Calculations on RbLiAu2Te2 [Cmme] with r²SCAN+rVV10 yield a density of 6.80 g/cm³, a decomposition energy ΔE$_{d}$ (compound minus competing phases) of 24 meV/atom and a cohesive energy per atom of 3.14 eV per atom. With r²SCAN+rVV10, we obtain for tetragonal Cs$_{2}$AgMnTe$_{4}$ [I$\bar{4}$m2] a density of 5.51 g/cm³, a cohesive energy per atom of 3.04 eV per atom and a DOS at the Fermi level of 0.09 per eV per atom. Calculations on monoclinic V(OH)$_{2}$ [C2/m] with r²SCAN+rVV10 yield a density of 3.51 g/cm³, a decomposition energy ΔE$_{d}$ (compound minus competing phases) of 140 meV/atom and a cohesive energy per atom of 4.61 eV per atom. Calculations on hexagonal V$_{2}$Be$_{3}$As [P6$_{3}$/mmc] with r2SCAN yield a density of 5.40 g/cm³, a cohesive energy per atom of 4.24 eV per atom and a DOS at the Fermi level of 0.37 per eV per atom.